DFT results

At the RPA@r²SCAN level, NbPt₃ (Pm3̄m) shows a ΔHf of -0.56 eV/atom.

According to DFT (r2SCAN), Rh₈Cu (I4/mmm) (remark: doubtful: it includes the strain energy of another functional's geometry) has a ΔHf of 0.06 eV/atom.

At the DFT-PBEsol level, Mg₄IrNiIn₂ (P6̄m2) shows a ΔHf of -0.22 eV/atom.

At the DFT (LDA) level, BaSrCuP₂ (Cmc2₁) (remark: doubtful: it relaxed to a cell whose proportions differ from the given one's by over 8%) shows a ΔHf of -0.85 eV/atom.

At the DFT (r2SCAN) level, Mg₂Cd₂S₃Se (C2) shows a ΔHf of -1.19 eV/atom.

At the DFT (r2SCAN) level, SrCaLa₂Ag₂Se₆ (Pm) shows a ΔHf of -1.77 eV/atom.

At the DFT (r2SCAN) level, Pt5Cu7 (Cmmm) shows a ΔHf of -0.11 eV/atom.

According to MACE-MPA-0 (machine-learned potential), Nb₅Fe₄Au (P4/mmm) has a ΔHf of -0.04 eV/atom.

At the DFT-PBEsol level, Nb₂PbO₆ (C2/c) shows a ΔHf of -2.48 eV/atom.

According to BLYP, LaAuCu2 (R3m) has a ΔHf of -0.42 eV/atom.

At the hybrid DFT (HSE06) level, TaWIr₆ (P6̄m2) (remark: doubtful: it includes the strain energy of another functional's geometry) shows a ΔHf of -0.65 eV/atom.

According to DFT (r2SCAN), ordered MgS₀.₅Te₀.₅ (Cm) has a ΔHf of -1.28 eV/atom.